Calculated properties

Compound & System & Method & Result \\
\hline
lone vanadium adatom on suspended monolayer 1H-MoS2 with one oxygen dopant replacing an S atom of the upper face & relaxed adsorption geometry, approach from above & r2SCAN+rVV10 & Bader effective charge of V, positive for electron loss 1.25 e; Hirshfeld atomic spin moment, V 2.33 μB; spin moment of the whole cell (N↑ − N↓) 3 μB; nearest-neighbour V–O distance 1.79 angstrom; nearest-neighbour V–S distance 2.39 angstrom; nearest-neighbour V–Mo distance 2.54 angstrom \\
gaseous trichlorooxovanadium (VOCl3) & V atom (bonded to O and 3 Cl), molecule in isolation & r2SCAN on r2SCAN+rVV10 geometries & atoms-in-molecules (AIM) charge on V in the ground state 1.97 e; Bader charge on V in the core-hole state, including the charge of the hole 1.66 e \\